First-principles data

Q: What does rev-vdW-DF2 give for the band of the umbrella of CH3 bonded to Si (3 modes per cell) at the reacting site after the step SiMe3(NMe2) → SiMe3* + NMe2* on Mo(110), with half a layer of O in threefold hollows (2×1) (1.1 nm² cell) (remark: such values missed their lab check in r2SCAN+rVV10; the product may have lower forms)?
A: The intensity-weighted ⟨ν̃_harm⟩ is 1242 cm^-1.

Task: estimate the PBEsol at r²SCAN's lattice result for Be on Ga's site next to interstitial Li in zinc-blende GaAs [F-43m] (charge 0, C3v symmetry, local vibrational mode: the 3rd highest of 4, 2-fold degenerate) (remark: may depend on the cell's size and k-points).
Answer: vibrational frequency in the harmonic approximation 353 cm^-1

Task: estimate the rev-vdW-DF2 result for the band of the Si-O stretch of O bonded to Mo and Si (mixed with the Mo-O stretch of O bonded to Mo and Si; rock of CH3 bonded to C; one mode per cell) at the reacting site after the step O-MoCl4* + AlEt3 → O-MoEtCl3* + AlEt2Cl (earlier: MoCl5 binds at O-H and loses Cl as HCl) on α-cristobalite SiO2(101) with 4.9 single silanols per nm² (1.6 nm² cell) (remark: such values missed their lab check in r2SCAN+rVV10; the product may have lower forms).
Answer: vibrational frequency in the harmonic approximation 915 cm^-1

Q: What does PBEsol give for the band of the O-H stretch of OH bonded to In and Zr (mixed with the O-H stretch of OH bonded to Ga; one mode per cell) at the reacting site after the step O-ZrCl3* + H2O → O-ZrCl2(OH)* + HCl (earlier: ZrCl4 binds at O-H and loses Cl as HCl) on a-InGaZnO4 surface at a coverage of 6.9 OH/nm² (A_cell = 1.2 nm²) (remark: such values missed their lab check in r2SCAN+rVV10; one small patch, and a learned potential made the glass; other bonds also changed, which the equation doesn't show; the product may have lower forms)?
A: The vibrational frequency in the harmonic approximation is 3709 cm^-1.

Q: What does HSE06 at r²SCAN's lattice give for a nitrogen–zinc defect pair (N_O–Zn_i) in wurtzite zinc monoxide [P6_3mc, No. 186] (charge +1, C1 symmetry, local vibrational mode: the 3rd highest of 3 found about its light atoms, mostly of atoms other than the defect's N, in a phonon gap) (remark: its lab check passed, but had no case like this)?
A: The vibrational frequency in the harmonic approximation is 292 cm^-1.

Q: What does PBEsol give for the band of the symmetric Si-B stretch of BH2 bonded to two Si (one mode per cell) at the reacting site after the step B2H6(g) → BH3* + BH3(g) (at the two atoms of one dimer (bare Si and bare Si)) on otherwise H-covered Si(001)-2×1 (2.4 nm² cell) (remark: the product may have lower forms)?
A: The vibrational frequency in the harmonic approximation is 586 cm^-1.

Task: estimate the PBEsol result for the band of the antisymmetric N-C stretch of CH3 bonded to N (mixed with the rock of CH3 bonded to N; 2 modes per cell) at the reacting site after the step Si-H* + Hf(NMe2)4 → Si-Hf(NMe2)3* + HNMe2 on 4H-SiC(0001) surface with each topmost Si atom terminated by one H (A_cell = 1.0 nm²) (remark: the product may have lower forms).
Answer: intensity-weighted ⟨ν̃_harm⟩ 1167 cm^-1

Task: estimate the PBEsol result for the band of the rock of NH2 bonded to Si (mixed with the Si-N stretch of NH2 bonded to Si; motion of the slab's own bonds; the higher in wavenumber of 2 such; 5 modes per cell) at the reacting site before the step N-MoF5* + NH3 → N-MoF4(NH2)* + HF (earlier: MoF6 binds at N-H and loses F as HF; one surface proton had also moved) on β-Si3N4(0001) with NH2 and NH coverages of 6.0 and 6.0 nm⁻² (A_cell = 1.5 nm²) (remark: such values missed their lab check in r2SCAN+rVV10).
Answer: intensity-weighted ⟨ν̃_harm⟩ 857 cm^-1

Q: What does r2SCAN give for an aluminum–nitrogen defect pair (Al_Y–N_O) in bixbyite yttrium sesquioxide (charge -1, C1 symmetry, further mode above the host's phonon bands: the only one, largest on an O with 3 Y as neighbours)?
A: The vibrational frequency in the harmonic approximation is 637 cm^-1.

Q: What does RPBE give for a nitrogen–niobium defect pair (N_S–Nb_Mo) in 2H-moly disulfide (2H polytype, at the measured lattice, charge -1, Cs symmetry, local vibrational mode: the 3rd highest of 4)?
A: The vibrational frequency in the harmonic approximation is 525 cm^-1.

Q: What does r2SCAN give for As on B's site next to interstitial H in cubic BAs [F-43m] (charge +1, C3v symmetry, local vibrational mode: the 2nd highest of 2, a bend or wag of H across its bond to As, 2-fold degenerate) (remark: the cell may be too small)?
A: The vibrational frequency in the harmonic approximation is 1119 cm^-1, the ω_harm (64-site cell, 1 k-point) is 1113 cm^-1 and the harmonic frequency with the defect's H replaced by D is 823 cm^-1.

Task: estimate the r²SCAN+rVV10 result for the band of the bend of CH bonded to two C and two Ta (the 2nd highest in wavenumber of 9 such; 2 modes per cell) at the reacting site after the step RuCp2 → Ru(C5H5)* + C5H5* on bare Ta(110) (1.2 nm² cell) (remark: such values missed their lab check in r2SCAN+rVV10; the product may have lower forms).
Answer: intensity-weighted ⟨ν̃_harm⟩ 1240 cm^-1 and ω_harm (D in place of H) 1013 cm^-1

Q: What does HSE06 at r²SCAN's lattice give for C on O's site next to Ga on Hf's site in HfZrO4 [Pc] (polar orthorhombic phase, Hf and Zr in alternate (001) planes, charge +3, at a 3-fold site of O, C1 symmetry, local vibrational mode: the 3rd highest of 4) (remark: its lab check passed, but had no case like this; the structure may be metastable in r2SCAN)?
A: The vibrational frequency in the harmonic approximation is 948 cm^-1.

Task: estimate the PBEsol result for the band of the Si-H stretch of SiH bonded to three Ru (one mode per cell) at the reacting site before the step SiH3* → SiH2* + H* (earlier: SiH4 dissociates at its bond to H) on bare Ru(0001) (1.0 nm² cell) (remark: such values missed their lab check in r2SCAN+rVV10; other bonds also changed, which the equation doesn't show).
Answer: vibrational frequency in the harmonic approximation 2142 cm^-1

Task: estimate the HSE06 at r²SCAN's lattice result for an oxygen–silicon defect pair (O_P–Si_In) in cubic indium monophosphide [F-43m, No. 216] (charge 0, Cs symmetry, local vibrational mode: the 3rd highest of 8).
Answer: ω_harm (64-site cell, 1 k-point) 405 cm^-1

Q: What does PBEsol at r²SCAN's lattice give for a boron–tin defect pair (B_Ga–Sn_Ga) in wurtzite gallium mononitride [P6_3mc, No. 186] (charge +1, C1 symmetry, local vibrational mode: the highest of 7) (remark: may lie within the host's longitudinal optical band)?
A: The vibrational frequency in the harmonic approximation is 769 cm^-1.